Calculated properties

| compound | symmetry | theory | remark | result |
|---|---|---|---|---|
| B2 RuAl | - | r2SCAN+rVV10//rev-vdW-DF2 | - | harmonic formation enthalpy at 298 K -0.696 eV atom⁻¹ |
| rhombohedral B₄C | - | rev-vdW-DF2 | not checked against measurements | harmonic formation enthalpy at 298 K -0.047 eV atom⁻¹ |
| monoclinic I3 Pt1 | #15 | optB88-vdW//rev-vdW-DF2 | not checked against measurements | enthalpy of formation at 298 K from solid Pt and I2 gas at 1 bar (harmonic approximation) -0.477 eV atom⁻¹ |
| tetragonal Nb1 O2 | #88 | optB88-vdW//rev-vdW-DF2 | not checked against measurements | enthalpy of formation at 298 K from solid Nb and O₂ gas at 1 bar (harmonic approximation) -2.801 eV atom⁻¹ |
| rhombohedral Br1 Zr1 | #166 | optB88-vdW//rev-vdW-DF2 | not checked against measurements; its phonons are doubtful | enthalpy of formation at 298 K from solid Zr and Br₂ gas at 1 bar (harmonic approximation) -1.229 eV atom⁻¹ |
| cubic C3 Sc4 | #220 | r2SCAN+rVV10//rev-vdW-DF2 | not checked against measurements; counts from a magnetic state of an element, which rev-vdW-DF2 finds nonmagnetic | harmonic formation enthalpy at 298 K -0.704 eV atom⁻¹ |
| C49 ZrSi₂ | - | r2SCAN+rVV10//rev-vdW-DF2 | - | harmonic formation enthalpy at 298 K -0.692 eV atom⁻¹ |
| orthorhombic Cl2 W1 | #64 | RPBE//rev-vdW-DF2 | not checked against measurements | enthalpy of formation at 298 K from solid W and Cl₂ gas at 1 bar (harmonic approximation) -0.659 eV atom⁻¹ |